Q: What does r2SCAN meta-GGA give for a CrB-type NbB(010) slab [Cmcm]?
A: The work function is 3.9 eV.
When NbB (Cmcm) is measured, the work function is 3.58 eV (extrapolated to 0 K from linear high-temperature dependence).

Task: estimate the r2SCAN meta-GGA result for a Zr3SiO(132) slab [Cmcm].
Answer: work function 3.5 eV

Q: What does r2SCAN meta-GGA give for the (10-11) surface of Zr3Ti2Si3 [P63/mcm]?
A: The work function is 3.4 eV.

Q: What does r2SCAN meta-GGA give for an AlAu5Ag(111) slab [P4/mmm]?
A: The work function is 4.8 eV.

Q: What does r2SCAN meta-GGA give for a Ga6Mn2Sc3(001) slab [Pnma]?
A: The work function is 4.2 eV.

Task: estimate the r2SCAN meta-GGA result for a NiCo4(312) slab [I4/m].
Answer: work function 4.4 eV

Task: estimate the r2SCAN meta-GGA result for an Al4W11(010) slab [P-1].
Answer: work function 4.0 eV

Task: estimate the r2SCAN meta-GGA result for a Ni5Fe7(201) slab [Cmmm].
Answer: work function 4.9 eV

Q: What does r2SCAN meta-GGA give for a Nd2LiSi2(110) slab [P4/mbm]?
A: The work function is 2.7 eV.

Q: What does r2SCAN meta-GGA give for an In4AgCa(010) slab [Cmcm]?
A: The work function is 4.1 eV.

Task: estimate the r2SCAN meta-GGA result for the (212) surface of HfNiRh2 [P4/mmm].
Answer: work function 4.3 eV

Q: What does r2SCAN meta-GGA give for the (013) surface of Sc5Ni4Si6 [Immm] (no spin)?
A: The work function is 3.7 eV.